crystal	space group	functional	average of the 12 shortest interatomic distances from the Ti site [Å]
Ti2WRu4Co	C2/m, monoclinic	r2SCAN	2.724